DFT-r2SCAN predicts that the (110) surface of Ta4Rh5Sb5 (I-4) (ending in Rh over TaSb) has an E_vac − EF of 4.3 eV.
r2SCAN+U predicts that a (5 1 -1)-oriented surface of Ca5MnO6 (C2/m) (top layer Ca5MnO6, then Ca5MnO6, from the bulk band edges) has a VBM depth below vacuum of 3.6 eV.
DFT-r2SCAN gives Ba in dilute solid solution in MnGa4 (Im-3m) (remark: it replaces Mn; with a chemical potential of -0.7 eV for the replaced atom) a solution energy relative to the elemental solute of 1.55 eV.
DFT-HSE06 gives a (0 1 0)-oriented surface of Bi2ZnF12 (P-1) (top layer a half-occupied layer of F, then Bi, a half-occupied layer of F and Zn, from the bulk band edges) an electron affinity of 8.1 eV.
DFT-r2SCAN predicts that one manganese and one scandium atom with their lattice sites swapped in Mg2Mn3ScS8 (C2/m) (charge: 0) has a close anti-site pair energy of 0.00 eV.
r2SCAN with HSE06 band edges predicts that Al on Si's site in Ca3Al2Si3O12 (Ia-3d) (remark: further charges may be stable) has a (0/−) level relative to the valence band maximum of 1.74 eV and a (0/−) level's depth below the conduction band minimum of 5.32 eV.
r2SCAN with HSE06 band edges gives W on Sb's site in Sr3Al3Ge2SbO14 (P321) a luminescence band width at room temperature for capture of a hole by the defect with charge 0 of 0.77 eV.
DFT-r2SCAN gives a (1 0 0)-oriented surface of PdSi2 (Cmce) (top layer a half-occupied layer of Pd, then 2 Si) an E_vac − EF of 4.5 eV.